First-principles data

formula; symmetry; case; method; remark; result
trigonal Al2Mg; P-3m1; (10-11)-oriented surface, 5.1 Å film; PBEsol; -; "mean NN distance 2.742 Å; slab thickness between the outermost nuclei 3.625 Å; shortest interatomic distance d_min 2.678 Å"
LiTi3S6; P-3m1; neutral Li vacancy, 40-atom cell; PBEsol; -; N(E) within ~0.4 eV of EF 0.314 states/eV per atom
marcasite-type RuTe2; -; (100)-oriented surface, 5.3 Å film; rev-vdW-DF2; doubtful: it includes the strain energy of another functional's geometry; surface energy 1.62 J/m^2
AuGa; Pnma; (001) surface, 9.5 Å film; rVV10; doubtful: it includes the strain energy of another functional's geometry; surface energy 0.90 J/m^2
orthorhombic MoO2Cl2; Pmc2_1; -; HSE06@PBE; -; theoretical band-gap energy 3.43 eV
monoclinic Pd2Co2Fe; C2/m; -; LDA; -; net spin moment 1.36 μB/atom
trigonal Pt3Se4Te2; P3m1; Cl_Se center (site 1 of 4), 1 in 16; PBE+D3(BJ); -; "unit-cell parameter a 3.874 Å; c-axis lattice parameter 14.65 Å; average distance from the dopant site to its 3 nearest neighbors 2.641 Å; change in cell volume per atom 0.473 %"
tetragonal GaInCu2Se4; I-42m; -; LDA; -; bulk modulus K 72 GPa